At the r²SCAN shifted to the HSE06 gap level, monoclinic NaPaTiO5 (C2/c, #15) shows a refractive index n (λ → ∞) of 1.85, an ion-clamped dielectric constant of 3.41, a refractive index at a wavelength of 589 nm of 1.88, a long-wavelength refractive-index anisotropy of 0.031, a Δn(589 nm) of 0.033 and a constringence of 34. At the r²SCAN shifted to the HSE06 gap level, cubic K4BaU3O12 (Im-3m, #229) shows a refractive index n (λ → ∞) of 1.93, an ion-clamped dielectric constant of 3.72, a refractive index at a wavelength of 589 nm of 1.98, a constringence of 24, an E_onset (direct absorption, α = 1/μm) of 4.17 eV and a calculated absorption onset energy minus bandgap of 0.26 eV. At the r²SCAN+rVV10 shifted to the HSE06 gap level, orthorhombic CuInHfTe3 (Cmcm, #63) shows a refractive index n (λ → ∞) of 4.36, an ion-clamped dielectric constant of 19.0, a refractive index at a wavelength of 589 nm of 4.71, a long-wavelength refractive-index anisotropy of 0.593, a Δn(589 nm) of 0.831 and an E_onset (direct absorption, α = 1/μm) of 0.47 eV. According to r²SCAN shifted to the HSE06 gap, monoclinic Li4MnSi2S7 (Cc, #9) has a refractive index n (λ → ∞) of 2.04, an ion-clamped dielectric constant of 4.16, a refractive index at a wavelength of 589 nm of 2.09, a long-wavelength refractive-index anisotropy of 0.025, a Δn(589 nm) of 0.031 and a constringence of 26. According to r²SCAN+rVV10 shifted to the HSE06 gap, trigonal LiTl2RhCl6 (P-3m1, #164) has a refractive index n (λ → ∞) of 2.06, an ion-clamped dielectric constant of 4.25, a refractive index at a wavelength of 589 nm of 2.13, a long-wavelength refractive-index anisotropy of 0.027, a Δn(589 nm) of 0.028 and a constringence of 20. According to r²SCAN shifted to the HSE06 gap, tetragonal TiOF2 (P4/mmm, #123) has a refractive index n (λ → ∞) of 1.89, an ion-clamped dielectric constant of 3.59, a refractive index at a wavelength of 589 nm of 1.98, a long-wavelength refractive-index anisotropy of 0.744, a Δn(589 nm) of 0.878 and an E_onset (direct absorption, α = 1/μm) of 4.02 eV. According to r²SCAN+rVV10 shifted to the HSE06 gap, rhombohedral KTl2NdBr6 (R3, #146) has a refractive index n (λ → ∞) of 1.89, an ion-clamped dielectric constant of 3.56, a refractive index at a wavelength of 589 nm of 1.95, a long-wavelength refractive-index anisotropy of 0.037, a Δn(589 nm) of 0.043 and a constringence of 22. According to r²SCAN+rVV10 shifted to the HSE06 gap, tetragonal Fr2IF (P4/nmm, #129) has a refractive index n (λ → ∞) of 1.71, an ion-clamped dielectric constant of 2.92, a refractive index at a wavelength of 589 nm of 1.74, a long-wavelength refractive-index anisotropy of 0.012, a Δn(589 nm) of 0.014 and a constringence of 31. According to r²SCAN+rVV10 shifted to the HSE06 gap, monoclinic Sn3S4 (C2/m, #12) has a refractive index n (λ → ∞) of 3.54, an ion-clamped dielectric constant of 12.6, a refractive index at a wavelength of 589 nm of 3.86, a long-wavelength refractive-index anisotropy of 0.236, a Δn(589 nm) of 1.228 and an E_onset (direct absorption, α = 1/μm) of 0.75 eV. According to r²SCAN shifted to the HSE06 gap, orthorhombic Fr3RbF4 (Cmmm, #65) has a refractive index n (λ → ∞) of 1.56, an ion-clamped dielectric constant of 2.43, a refractive index at a wavelength of 589 nm of 1.57, a long-wavelength refractive-index anisotropy of 0.002, a Δn(589 nm) of 0.002 and a constringence of 71. According to r²SCAN+rVV10 shifted to the HSE06 gap, C20H10F2N2O2 (P-1) has a refractive index n (λ → ∞) of 1.83, an ion-clamped dielectric constant of 3.37, a refractive index at a wavelength of 589 nm of 1.90, a long-wavelength refractive-index anisotropy of 0.520, a Δn(589 nm) of 0.603 and a constringence of 16. At the r²SCAN+rVV10 shifted to the HSE06 gap level, monoclinic Na3Sc2TiTe6 (C2/m, #12) shows a refractive index n (λ → ∞) of 2.90, an ion-clamped dielectric constant of 8.40, a refractive index at a wavelength of 589 nm of 3.44, a long-wavelength refractive-index anisotropy of 0.395, a Δn(589 nm) of 0.752 and an E_onset (direct absorption, α = 1/μm) of 1.28 eV. At the r²SCAN+rVV10 shifted to the HSE06 gap level, Tl3Y2PuS6 (C2/m) shows a refractive index n (λ → ∞) of 2.48, an ion-clamped dielectric constant of 6.14, a refractive index at a wavelength of 589 nm of 2.62, a long-wavelength refractive-index anisotropy of 0.023, a Δn(589 nm) of 0.019 and an E_onset (direct absorption, α = 1/μm) of 2.65 eV. At the r²SCAN+rVV10 shifted to the HSE06 gap level, orthorhombic RbVS3 (Cmc21, #36) shows a refractive index n (λ → ∞) of 2.72, an ion-clamped dielectric constant of 7.40, a refractive index at a wavelength of 589 nm of 3.97, a long-wavelength refractive-index anisotropy of 0.382, a Δn(589 nm) of 1.838 and an E_onset (direct absorption, α = 1/μm) of 1.82 eV. According to r²SCAN shifted to the HSE06 gap, K2TmYO4 (P2/m) has a refractive index n (λ → ∞) of 1.79, an ion-clamped dielectric constant of 3.21, a refractive index at a wavelength of 589 nm of 1.82, a long-wavelength refractive-index anisotropy of 0.065, a Δn(589 nm) of 0.070 and a constringence of 44. At the r²SCAN+rVV10 shifted to the HSE06 gap level, orthorhombic CsNb4Br11 (Pmma, #51) shows a refractive index n (λ → ∞) of 2.60, an ion-clamped dielectric constant of 6.75, a refractive index at a wavelength of 589 nm of 2.45, a long-wavelength refractive-index anisotropy of 0.500, a Δn(589 nm) of 0.549 and an E_onset (direct absorption, α = 1/μm) of 1.28 eV.